Calculated properties

| formula | case | theory | remark | result |
|---|---|---|---|---|
| CH<sub>2</sub>C(CH<sub>2</sub>)N* → CH<sub>2</sub>CN* + CH<sub>2</sub>* on Ni-terminated δ-Ni<sub>2</sub>Si(100) (b < a < c) | - | rev-vdW-DF2 | - | r‡(C–C), breaking bond 2.06 angstrom; ν<sub>imag</sub> of the transition state (magnitude, slab frozen) 323 cm-1; q<sub>ads</sub>(TS), net Bader charge -1.83 e; ZPE correction to the forward barrier -0.09 eV |
| the aqueous cleavage of the Si-Ge bond of SiH2(GeH3)-GeH3 (a cluster model of SiGe) by water (helped by F⁻) | 3 further explicit waters, etchant at 1 mol/L, direct path with no adduct | PBE0-D3(BJ)/SMD//B3LYP-D4 | this method missed its lab check | ΔG of the reactant complex vs. separated reactants (25 °C) 29.2 kJ mol⁻¹; Gibbs energy with respect to the infinitely separated reactants of the intermediate with the bond cleaved and a new group attached to the centre at 25 °C 73.8 kJ mol⁻¹; relative Gibbs energy of TS2 (hydrogen transfer, 25 °C, separated reactants as zero) 84.1 kJ mol⁻¹; Gibbs free energy change from the separated reactants to the product complex at 25 °C -17.3 kJ mol⁻¹ |